Computed values

[HSE06] CsAg(NO3)2 (C2/m, #12): computed smallest direct band-gap energy E_g,dir = 4.51 eV
[HSE06] Sr2Hf7O16 (R-3): computed smallest direct band-gap energy E_g,dir = 6.35 eV